gas-phase dissociative ionization e⁻ + SnMe3Br → SnMe2Br⁺ + CH3 + 2 e⁻ | B2GP-PLYP-D3(BJ)//ωB97X-D3(BJ) (remark: not checked against measurements) | thermochemical threshold energy at 0 K 9.73 eV
the gas-phase dissociative electron attachment e⁻ + ZnCl2(NCMe) → ZnCl(NCMe)⁻ (as loosely held pieces) + Cl, NCMe: acetonitrile | ωB97M-V//ωB97X-D3(BJ) (remark: not checked against measurements) | thermochemical threshold energy at 0 K 2.37 eV
dissociative electron ionisation of an isolated NbO₂F molecule into NbOF⁺, atomic oxygen and 2 outgoing electrons | B2GP-PLYP-D3(BJ)//ωB97X-D3(BJ) (remark: not checked against measurements) | thermochemical threshold energy at 0 K 14.87 eV
gas-phase ion-pair formation e⁻ + SiEt3Cl → SiEt3⁺ + Cl⁻ + e⁻ | r²SCAN-D4//ωB97X-D3(BJ) (remark: not checked against measurements) | thermochemical threshold energy at 0 K 7.47 eV
the gas-phase dissociative electron attachment e⁻ + MoOCl(NH2) → MoCl(NH2)⁻ + O | r²SCAN-D4//ωB97X-D3(BJ) (remark: not checked against measurements; a ground state's spin is unsure) | thermochemical threshold energy at 0 K 5.52 eV
ZrCl₃⁺ + SiH₃O + 2e⁻ channel in electron ionization of gas-phase ZrCl₃(OSiH₃) | ωB97M-V//ωB97X-D3(BJ) (remark: not checked against measurements) | thermochemical threshold energy at 0 K 13.54 eV
the gas-phase dissociative electron attachment e⁻ + Rh(NH2)(chd) → Rh(chd)⁻ + NH2, chd: 1,3-cyclohexadiene | B2GP-PLYP-D3(BJ)//ωB97X-D3(BJ) (remark: not checked against measurements; spin-contaminated) | thermochemical threshold energy at 0 K 3.45 eV
the gas-phase dissociative ionization e⁻ + GeMe2F2 → GeMeF2⁺ + CH3 + 2 e⁻ | PBE0-D3(BJ)//ωB97X-D3(BJ) (remark: not checked against measurements) | thermochemical threshold energy at 0 K 11.69 eV
process e⁻ + SiH(SH) → SiH + SH⁻ (dissociative attachment, gas phase) | r²SCAN-D4//ωB97X-D3(BJ) (remark: not checked against measurements) | thermochemical threshold energy at 0 K 1.60 eV
the gas-phase dissociative ionization e⁻ + Ir(C5Me5)(C2H4)2 → Ir(C2H4)2 + C5Me5⁺ + 2 e⁻ | B2GP-PLYP-D3(BJ)//ωB97X-D3(BJ) (remark: not checked against measurements) | thermochemical threshold energy at 0 K 11.01 eV
dissociation of an isolated NbF₃Cl₂ molecule into NbF₂Cl₂ and F⁻ upon capture of a free electron | r²SCAN-D4//ωB97X-D3(BJ) (remark: not checked against measurements) | thermochemical threshold energy at 0 K 1.84 eV
gas-phase dissociative electron attachment e⁻ + GaMe2(OtBu) → GaMe2⁻ + OtBu | PBE0-D3(BJ)//ωB97X-D3(BJ) (remark: not checked against measurements) | thermochemical threshold energy at 0 K 3.05 eV
reaction LaCl₃(NH₃)(g) + e⁻ → LaCl₃⁻(g) + NH₃(g) | ωB97M-V//ωB97X-D3(BJ) (remark: not checked against measurements) | thermochemical threshold energy at 0 K -0.12 eV
the gas-phase ion-pair formation e⁻ + ZrCl3I → ZrCl2I⁺ + Cl⁻ + e⁻ | CCSD(T)//ωB97X-D3(BJ) (remark: not checked against measurements) | thermochemical threshold energy at 0 K 9.05 eV
gas-phase ion-pair formation e⁻ + nacnac → CH3NC(CH3)CHCCH3⁻ + NMe⁺ (rearranged) + e⁻, parent molecule: the neutral radical of the N,N'-dimethyl-2,4-pentanediiminato ligand | PBE0-D3(BJ)//ωB97X-D3(BJ) (remark: not checked against measurements) | thermochemical threshold energy at 0 K 10.66 eV
process e⁻ + RhH(PF₃)₄ → RhH(PF₃)₃ + PF₃⁻ (dissociative attachment, gas phase) | ωB97M-V//ωB97X-D3(BJ) (remark: not checked against measurements) | thermochemical threshold energy at 0 K 1.66 eV